At the r²SCAN level, the (311) face of Cs2HgPdF6 in No. 225 (remark: perhaps lowered by a distortion) shows a specific surface energy of 0.45 J m-2.